{"compound": "Mg2ScCu (100) surface", "space_group": "I4/mmm", "system": "slab thickness = 8.9 Å", "method": "r2SCAN", "surface energy γ [J/m²]": 1.1}
{"compound": "ordered In0.75Al0.25As0.25Sb0.75", "space_group": "P3m1", "system": "P incorporated on the As sublattice, 1 out of 4", "method": "PBEsol", "near-Fermi-level density of states (DOS, window half-width ≈ 0.4 eV) [states/eV per atom]": 0.074}
{"compound": "SrPt2CuGa", "space_group": "I-4m2", "system": "(100) surface, 8.3 Å film", "method": "SevenNet-0 (machine-learned potential)", "surface energy γ [J/m²]": 0.9}
{"compound": "Y2Ge3N4O3", "space_group": "P-42_1m", "method": "GW (G₀W₀@r2SCAN)", "calculated bandgap energy [eV]": 3.9}
{"compound": "Ni5Sn (100) surface", "space_group": "Cmmm", "system": "slab thickness = 7.3 Å", "method": "r2SCAN", "remark": "doubtful", "work function Φ [eV]": 4.8}
{"compound": "L12 Pt3Al", "system": "Ti incorporated on the Pt sublattice, 16.7% Ti-doped", "method": "TPSS", "near-Fermi-level density of states (DOS, window half-width ≈ 0.4 eV) [states/eV per atom]": 0.776}
{"compound": "RuWO5 (110) surface", "space_group": "Amm2", "system": "slab thickness = 5.4 Å", "method": "TM", "ionization energy [eV]": 6.4}
{"compound": "Co6ZrSi4", "space_group": "P-6m2", "system": "neutral H interstitial, 33-atom cell, from the pure elements", "method": "LDA", "remark": "doubtful: it includes the strain energy of another functional's geometry", "E_f [eV]": 0.0}
{"compound": "Y4ZnAl", "space_group": "P4/mmm", "method": "PET-OMat-S (machine-learned potential)", "mean atomic volume [A^3/atom]": 27}
{"compound": "Zr3InN", "space_group": "Cmcm", "system": "neutral Zr vacancy (15-fold site), 30-atom supercell", "method": "r2SCAN", "maximum atomic displacement in the host lattice [Å]": 0.116}
{"compound": "GdCuCd (10-10) surface", "space_group": "P-62m", "system": "slab thickness = 12.8 Å", "method": "PBEsol", "average nearest-neighbour interatomic distance [Å]": 2.772, "slab thickness d between the centres of the outermost atoms [Å]": 11.34, "shortest interatomic distance d_min [Å]": 2.677}
{"compound": "Ra2Sn (111) surface", "space_group": "Fm-3m", "system": "slab thickness = 9.8 Å", "method": "HSE06", "remark": "doubtful: this k-mesh is coarse for a metal", "ionization energy [eV]": 2.2}